First-principles data

At the ωB97X-D3(BJ) level, the gas-phase ligand-exchange reaction MoHCl3 + BH3 → MoH2Cl2 + BH2Cl shows a ΔSr(T = 298 K, P = 1 bar) of 20.6 J/(mol K) and a ZPE correction to ΔH_rxn of -1.3 kJ/mol.
At the ωB97X-D3(BJ) level, the gas-phase ligand exchange Ti(N(CH3)2)4 + Al(CH3)2Cl → Ti(N(CH3)2)3Cl + Al(N(CH3)2)(CH3)2 shows a ΔSr(T = 298 K, P = 1 bar) of -13.5 J/(mol K) and a ZPE correction to ΔH_rxn of 4.9 kJ/mol.
According to PBE0-D3(BJ), the gas-phase reaction HfI(OMe)3 → Hf(OMe)3 + I (remark: not checked against measurements) has a reaction entropy change at 298 K, 1 bar of 151 J/(mol K).
According to ωB97X-D3(BJ), the gas-phase protolysis MoI4 + HCOOH → Mo(HCOO)I3 + HI has a ΔSr(T = 298 K, P = 1 bar) of -7.1 J/(mol K) and a ZPE correction to ΔH_rxn of -13.2 kJ/mol.
At the PBE0-D3(BJ) level, the gas-phase reaction Hf(OH)(OMe)3 → Hf(OMe)3 + OH (remark: not checked against measurements) shows a reaction entropy change at 298 K, 1 bar of 142 J/(mol K).
According to PBE0-D3(BJ), the gas-phase reaction MgCp(OSiMe3) → MgCp + OSiMe3 (remark: not checked against measurements) has a reaction entropy change at 298 K, 1 bar of 155 J/(mol K).
At the PBE0-D3(BJ) level, the gas-phase reaction Lu(OMe)3 → LuH(OMe)2 + HCHO (remark: not checked against measurements) shows a reaction entropy change at 298 K, 1 bar of 162 J/(mol K).
At the ωB97X-D3(BJ) level, the protolysis SnCl2 + CH3C(O)OH → Sn(CH3C(O)O)Cl + HCl (gas phase) shows a ΔSr(T = 298 K, P = 1 bar) of -28.1 J/(mol K) and a ZPE correction to ΔH_rxn of -12.1 kJ/mol.
According to PBE0-D3(BJ), the gas-phase reaction CrCp2 + H2O → CrCp(OH) + CpH (remark: not checked against measurements; a ground state's spin is unsure) has a reaction entropy change at 298 K, 1 bar of 63 J/(mol K).
According to ωB97X-D3(BJ), the gas-phase abstraction SiH3N(CH3)2 + CF3 → SiH3N(CH2)(CH3) + CHF3 has a ΔSr(T = 298 K, P = 1 bar) of 6.9 J/(mol K) and a ZPE correction to ΔH_rxn of -1.9 kJ/mol.
According to ωB97X-D3(BJ), the gas-phase protolysis MoO2(acac)2 + HCOOH → MoO2(HCOO)(acac) + Hacac (Hacac: acetylacetone (enol), acac: acetylacetonate) has a ΔSr(T = 298 K, P = 1 bar) of 27.4 J/(mol K) and a ZPE correction to ΔH_rxn of 0.5 kJ/mol.
According to ωB97X-D3(BJ), the gas-phase oxidative-addition reaction [Rh(acac)(CO)] + HBr → [RhH(acac)Br(CO)] (acac: acetylacetonate) has a ΔSr(T = 298 K, P = 1 bar) of -146.6 J/(mol K) and a ZPE correction to ΔH_rxn of 9.4 kJ/mol.
At the ωB97X-D3(BJ) level, the gas-phase abstraction Cu(P(CH3)3)Cp + H → Cu(P(CH2)(CH3)2)Cp + H2 shows a ΔSr(T = 298 K, P = 1 bar) of 31.2 J/(mol K) and a ZPE correction to ΔH_rxn of -10.6 kJ/mol.
According to ωB97X-D3(BJ), the gas-phase ligand-exchange reaction RuOF4 + SiH2Cl2 → RuH(O)F3 + SiHCl2F (remark: a species has a lower, rearranged form) has a ΔSr(T = 298 K, P = 1 bar) of 20.1 J/(mol K) and a ZPE correction to ΔH_rxn of 1.1 kJ/mol.
According to ωB97X-D3(BJ), the gas-phase silylation reaction Sn(CH3)4 + Si2H6 → Sn(SiH3)(CH3)3 + SiH3CH3 has a ΔSr(T = 298 K, P = 1 bar) of 10.9 J/(mol K) and a ZPE correction to ΔH_rxn of 2.5 kJ/mol.
According to ωB97X-D3(BJ), the gas-phase ligand exchange WH3Br2 + BH3 → WH4Br + BH2Br has a ΔSr(T = 298 K, P = 1 bar) of 19.5 J/(mol K) and a ZPE correction to ΔH_rxn of -0.4 kJ/mol.
According to ωB97X-D3(BJ), the gas-phase oxidative addition RhCp + HBr → RhHCpBr has a ΔSr(T = 298 K, P = 1 bar) of -138.0 J/(mol K) and a ZPE correction to ΔH_rxn of 11.2 kJ/mol.
At the ωB97X-D3(BJ) level, the gas-phase reaction Hf(CH3O)3Cp + HOSiH2OSiH2OH → Hf(OSiH2OSiH2OH)(CH3O)3 + CpH (second reactant: a molecular model of a pair of neighbouring silanols; surface modeled: silica) (remark: the new group bends back onto the metal, which a surface may not allow) shows a ΔSr(T = 298 K, P = 1 bar) of -28.2 J/(mol K).
At the ωB97X-D3(BJ) level, the gas-phase silylation reaction NbBr5 + SiHCl3 → Nb(SiCl3)Br4 + HBr (remark: an atom bridges the metal and another atom in the product) shows a ΔSr(T = 298 K, P = 1 bar) of -18.9 J/(mol K) and a ZPE correction to ΔH_rxn of -6.5 kJ/mol.
At the ωB97X-D3(BJ) level, the gas-phase ligand exchange Hf(N(CH3)2)3Cp + AlH3 → HfH(N(CH3)2)3 + AlH2Cp shows a ΔSr(T = 298 K, P = 1 bar) of 39.9 J/(mol K) and a ZPE correction to ΔH_rxn of 1.2 kJ/mol.
At the ωB97X-D3(BJ) level, the gas-phase reaction TaH2F3 + H2 → TaH3F2 + HF shows a ΔSr(T = 298 K, P = 1 bar) of 24.1 J/(mol K) and a ZPE correction to ΔH_rxn of 9.2 kJ/mol.
According to ωB97X-D3(BJ), the abstraction reaction MoO2Br2 + GeH3 → MoO2Br + GeH3Br in the gas phase has a ΔSr(T = 298 K, P = 1 bar) of 19.4 J/(mol K) and a ZPE correction to ΔH_rxn of 5.9 kJ/mol.
According to ωB97X-D3(BJ), the gas-phase reaction MoOCl4 + Si(OCH3)(OSiH3)3 → Mo(OSi(OSiH3)3)(CH3O)Cl4 (second reactant: a molecular model of a methoxy group; surface modeled: silica) has a ΔSr(T = 298 K, P = 1 bar) of -214.3 J/(mol K) and a ZPE correction to ΔH_rxn of 6.0 kJ/mol.
According to ωB97X-D3(BJ), the gas-phase ligand-exchange reaction NbBr5 + SiH2I2 → NbBr4I + SiH2BrI has a ΔSr(T = 298 K, P = 1 bar) of 13.7 J/(mol K) and a ZPE correction to ΔH_rxn of 0.4 kJ/mol.